Calculated properties

Crystal; System; Theory; Remark; Result
vacuum-separated HfO2 (011) slab containing 8 cation planes and constructed from the non-centrosymmetric orthorhombic structure (space group Pca2_1); polar axis [001], H2O-covered surfaces (3 H2O/37 Å² each); r2SCAN on r2SCAN+rVV10 geometries; "the same calculation in r2SCAN+rVV10 missed its lab check; includes the effect of the field from its faces' net charge; rough, as the bare film leaves this phase"; adsorption energy per H2O relative to the bare film (negative if favorable) -1.153 eV
vacuum-separated ZrO2 (011) slab containing 8 cation planes and constructed from the non-centrosymmetric orthorhombic structure (space group Pca2_1); polar axis [001], H2O-covered surfaces (4 H2O/38 Å² each); one-shot HSE06 on r2SCAN+rVV10 orbitals and geometries; "the same calculation in r2SCAN+rVV10 missed its lab check; includes the effect of the field from its faces' net charge; rough, as the bare film leaves this phase"; adsorption energy per H2O relative to the bare film (negative if favorable) -0.815 eV
a free-standing (001) film of 6 cation layers cut from polar orthorhombic (Pca21) Hf0.5Zr0.5O2; polar axis c, Hf and Zr in alternate planes, with 2 × (O replaced by NH) on each face per 26 Å² cell, faces named by its polarization as cut; r2SCAN on r2SCAN+rVV10 geometries; "not checked against measurements; the film left that phase as it relaxed, and what it became depends on the search; rough, as the bare film leaves this phase"; ΔE per O → NH substitution vs. the bare slab (NH3 in, H2O out, negative if favorable) 0.994 eV